Simulation summary

compound & symmetry & case & method & remark & binding energy of interstitial F to the vacancy (positive if they attract, without zero-point energy) [eV] & binding energy of interstitial F to the vacancy (positive if they attract, with zero-point energy from r2SCAN) [eV] \\
\hline
W$_2$C & P$\bar{3}$1m, #162 & fluorine trapped by the tungsten vacancy, F next to 3 W and 1 C & PBEsol on rescaled r²SCAN geometries & not checked against measurements & 2.09 & 2.07 \\